Calculated properties

Crystal  Space group  Functional  Atomic volume [Å3/atom]
PdRu₅Si₄  #123  DFT (PBEsol)  12.7